* MgFeRh2 (Fm-3m), (110) surface: r²SCAN work function Φ 4.36 eV
* Ba6Cu4Sc3InO10Se4 (Amm2): r²SCAN formation energy -2.45 eV atom⁻¹